Simulation summary

Calculations on the Ta_Ru-C_i pair in ruthenium (P6_3/mmc, No. 194) (96-atom host supercell) with PBEsol on rescaled r²SCAN geometries (remark: not checked against measurements) yield a binding energy of the lowest-energy configuration found (positive = attractive) of 0.231 eV.